crystal & case & method & remark & result \\
\hline
freestanding (101)-oriented ZrO2 thin film 12 cation layers thick, cut from the ferroelectric orthorhombic Pca2_1 phase & uncapped clean surfaces, c-axis polar, sides named for the polarization inherited from the bulk on cutting & r2SCAN+rVV10 & not checked against measurements; the film left that phase as it relaxed, and what it became depends on the search & interlayer separation Δz between cation planes 1 and 2 (plane 1 at the positive polar surface) 1.501 Å; interlayer separation Δz between cation planes 2 and 3 (plane 1 at the positive polar surface) 2.047 Å; interlayer separation Δz between cation planes 3 and 4 (plane 1 at the positive polar surface) 1.762 Å; interlayer separation Δz between cation planes 4 and 5 (plane 1 at the positive polar surface) 1.834 Å; interlayer separation Δz between cation planes 5 and 6 (plane 1 at the positive polar surface) 1.808 Å; interlayer separation Δz between cation planes 6 and 7 (plane 1 at the positive polar surface) 1.814 Å \\
free-standing (110) slab of monoclinic (P21/c) HfO2 with 8 cation layers & under -3% biaxial strain, clean surfaces & r2SCAN+rVV10 & not checked against measurements & distance between cation planes 1 and 2, counting inward from the surface (average of top and bottom faces) 1.341 Å; distance between cation planes 2 and 3, counting inward from the surface (average of top and bottom faces) 2.240 Å; distance between cation planes 3 and 4, counting inward from the surface (average of top and bottom faces) 1.504 Å; distance between cation planes 4 and 5, counting inward from the surface (average of top and bottom faces) 2.145 Å \\
free-standing SnO2 in the rutile structure (P42/mnm, (101) slab, thickness = 6 cation layers) & uncovered surfaces & r2SCAN+rVV10 & not checked against measurements & distance between cation planes 1 and 2, counting inward from the surface (average of top and bottom faces) 2.608 Å; distance between cation planes 2 and 3, counting inward from the surface (average of top and bottom faces) 2.668 Å; distance between cation planes 3 and 4, counting inward from the surface (average of top and bottom faces) 2.648 Å \\
a free-standing (100) film of 5 cation layers cut from rutile (P42/mnm) GeO2 & bare & r2SCAN+rVV10 & not checked against measurements & distance between cation planes 1 and 2, counting inward from the surface (average of top and bottom faces) 2.201 Å; distance between cation planes 2 and 3, counting inward from the surface (average of top and bottom faces) 2.208 Å \\
a free-standing (001) film of 6 cation layers cut from anatase (I41/amd) TiO2 & 2×2 cell, with 1 NH3 taken up on each face per 57 Å² cell & r2SCAN+rVV10 & not checked against measurements & distance between cation planes 1 and 2, counting inward from the surface (average of top and bottom faces) 2.371 Å; distance between cation planes 2 and 3, counting inward from the surface (average of top and bottom faces) 2.385 Å; distance between cation planes 3 and 4, counting inward from the surface (average of top and bottom faces) 2.386 Å \\
free-standing wz-ZnO(11-20) (bulk space group P6_3mc, thickness of 10 cation layers) & 1 × (O → NH) per face per cell, cell area 29 Å² & r2SCAN+rVV10 & not checked against measurements & distance between cation planes 1 and 2, counting inward from the surface (average of top and bottom faces) 1.340 Å; distance between cation planes 2 and 3, counting inward from the surface (average of top and bottom faces) 1.703 Å; distance between cation planes 3 and 4, counting inward from the surface (average of top and bottom faces) 1.574 Å; distance between cation planes 4 and 5, counting inward from the surface (average of top and bottom faces) 1.638 Å; distance between cation planes 5 and 6, counting inward from the surface (average of top and bottom faces) 1.596 Å \\
unsupported (101) nanosheet comprising 5 cationic layers of t-Hf0.5Zr0.5O2 (P42/nmc) & indices based on a 3.6 × 3.6 × 5.2 Å unit cell, layered Hf/Zr ordering, 6 adsorbed H2O per face, 45 Å² surface cell & r2SCAN+rVV10 & not checked against measurements; some molecules are loosely bound and turn easily; sensitive to the arrangement of H & out-of-plane distance between metal-ion layers 1 and 2, numbered from the termination with the higher vacuum level 2.975 Å; out-of-plane distance between metal-ion layers 2 and 3, numbered from the termination with the higher vacuum level 2.960 Å; out-of-plane distance between metal-ion layers 3 and 4, numbered from the termination with the higher vacuum level 2.958 Å; out-of-plane distance between metal-ion layers 4 and 5, numbered from the termination with the higher vacuum level 2.976 Å \\
free-standing (100) film of 7 cation layers cut from body-centred tetragonal (P42/mnm) AlN & indices based on a 5.3 × 5.3 × 3.1 Å unit cell, bare surfaces & r2SCAN+rVV10 & not checked against measurements & distance between cation planes 1 and 2, counting inward from the surface (average of top and bottom faces) 2.497 Å; distance between cation planes 2 and 3, counting inward from the surface (average of top and bottom faces) 2.607 Å; distance between cation planes 3 and 4, counting inward from the surface (average of top and bottom faces) 2.627 Å \\
free-standing wz-GaN(11-20) (bulk space group P6_3mc, thickness of 10 cation layers) & under +2% biaxial strain, clean surfaces & r2SCAN+rVV10 & not checked against measurements & distance between cation planes 1 and 2, counting inward from the surface (average of top and bottom faces) 1.293 Å; distance between cation planes 2 and 3, counting inward from the surface (average of top and bottom faces) 1.645 Å; distance between cation planes 3 and 4, counting inward from the surface (average of top and bottom faces) 1.554 Å; distance between cation planes 4 and 5, counting inward from the surface (average of top and bottom faces) 1.579 Å; distance between cation planes 5 and 6, counting inward from the surface (average of top and bottom faces) 1.571 Å \\